Calculated properties

Si(100)-(2×1) with one Si–NH2 and one Si–H on every dimer (same-side NH2 ordering along the row), reaction N-H* + AlMe2(OiPr) → N-AlMe(OiPr)* + CH4 (first ligand exchange), computational cell spanning 1.18 nm^2 by rev-vdW-DF2//r2SCAN+rVV10 (remark: not checked against measurements) => ΔE_ads of the pre-reaction complex (negative when bound) -1.49 eV, ΔE from infinitely separated reactants to infinitely separated products -1.35 eV, energy of the separated products relative to the separated reactants for the best site identified -2.13 eV, reaction energy from isolated reactants to adsorbed products (before desorption) -1.54 eV, energy of desorption of the volatile reaction product 0.19 eV
hydroxylated bixbyite In2O3(111) surface with a bridging OH density of 3.4 nm⁻², reaction O-H* + ZnMe2 → O-ZnMe* + CH4 (first ligand exchange), 1.78 nm² simulation cell by ωB97M-V//r2SCAN+rVV10 (remark: not checked against measurements) => adsorption energy of the reactant before it reacts (negative values mean binding) -1.02 eV, reaction energy after desorption of the gaseous product, relative to the separated reactants -0.62 eV, ΔE_rxn from the separated reactants to the separated products, at the most favourable site found -1.34 eV, reaction energy from separated reactants to adsorbed products, before desorption -0.91 eV, desorption energy of the volatile product 0.29 eV
amorphous SiO2 containing 1.4 free OH per nm², ligand transfer O* + Hhfac → O-H* + hfac*, which hands hfac to a top Si atom (originally bonded to 4 O), in-plane supercell area: 1.45 nm2 by RPBE//r2SCAN+rVV10 (remark: not checked against measurements; one patch of a glass that a learned potential made; the site is in a strained three-membered ring; the surface is metastable, as it has a lower form) => ΔE_ads before reaction (negative if bound) 0.10 eV
fluorinated monoclinic HfO2(-111) surface at a F coverage of 18.3 nm⁻², ligand transfer F* + Ga(CH3)3 → CH3* + GaF(CH3)2, which hands CH3 to a top Hf atom (originally bonded to 5 F and 3 O), in-plane supercell area: 1.31 nm2 by r2SCAN+rVV10 (remark: not checked against measurements; the starting site has a lower form; the surface is metastable, as it has a lower form) => ΔE_ads before reaction (negative if bound) -0.58 eV, ΔEr from isolated reactants to desorbed products 1.00 eV, reaction energy from the separated reactants to the adsorbed products, before desorption 0.00 eV, energy to desorb the gaseous product 1.00 eV
otherwise H-passivated 4H-SiC(11-20), reaction SiH2Cl2(g) → SiHCl2* + H* (dissociative adsorption; SiHCl2 goes to the C atom and H to the Si atom) at two bonded surface atoms (bare Si and bare C), 1.07 nm² simulation cell by HSE06-D3(BJ)//r2SCAN+rVV10 (remark: not checked against measurements) => adsorption energy of the reactant before it reacts (negative values mean binding) -0.68 eV, ΔE_rxn from the separated reactants to the product -2.78 eV
Al2O3(0001) (α phase, bare surface), etch step CHF3(g) → CF2 (near the surface, with no covalent bond to it) + F (on 1 Al) + H (on 1 O) (CHF3 breaking its C-F bond), in-plane supercell area: 1.37 nm2 by r2SCAN+rVV10 (remark: not checked against measurements) => ΔE_ads before reaction (negative if bound) -0.84 eV, ΔE from the separated reactants to the product -0.26 eV
clean Si(001)-2×1 with its top two layers of Ge, reaction GeH4(g) → GeH3* + H* (dissociative adsorption) at the two atoms of one dimer (bare Ge and bare Ge), 2.36 nm² simulation cell by RPBE//r2SCAN+rVV10 (remark: not checked against measurements) => adsorption energy of the reactant before it reacts (negative values mean binding) 0.07 eV, ΔE_rxn from the separated reactants to the product -0.91 eV
β-Si3N4(0001) with 6.0 NH2 and 6.0 NH per nm², etch step (*N)2(*NH)SiF + H2S(g) → (*N)2SiF(SH)···*NH2 (H2S adding across the Si-N back bond (to *NH)), 1.50 nm² cell by r2SCAN+rVV10 (remark: not checked against measurements) => ΔE_ads prior to reaction (< 0 when bound) -0.31 eV, reaction energy ΔEr (product relative to isolated reactants) 0.97 eV